Calculated properties

[transition-state theory on r2SCAN+rVV10] vitreous Y₂Si₂O₇, one Ar atom, at one cell's bottleneck, in a ring of 2 Y, 3 Si and 5 O atoms, centred 1.68 Å from the nearest atom of the undisturbed glass, closest contact Ar to O 2.43 Å (remark: not checked against measurements; a learned potential made the glass; uncertain by an order of magnitude or more; a real film may be far more permeable): decadic logarithm of the gas permeability coefficient in mol·m⁻¹·s⁻¹·Pa⁻¹ for that cell at infinite dilution and 25 °C = -65.0, decadic logarithm of the gas permeability coefficient in mol·m⁻¹·s⁻¹·Pa⁻¹ for that cell at infinite dilution and 200 °C = -46.3, decadic logarithm of the gas permeability coefficient in mol·m⁻¹·s⁻¹·Pa⁻¹ for that cell at infinite dilution and 400 °C = -36.8, decadic logarithm of the gas permeability coefficient in mol·m⁻¹·s⁻¹·Pa⁻¹ for that cell at infinite dilution and 900 °C = -27.2
[r2SCAN on HSE06 geometries] MgO (space group Fm-3m), Al on Mg's site next to Ti on Mg's site, charge +1, spin 1, about C2v symmetry, nucleus: Ti with 6 O at 2.14 to 2.17 Å, part of the defect and with the most spin (remark: transition-metal guests' couplings missed their lab check; much of the isotropic part may be the PAW potential's error; the orbital term is left out, and may be large; in a test radical the isotropic part was over 25% off the all-electron value): A_iso(⁴⁷Ti) = 18.4 MHz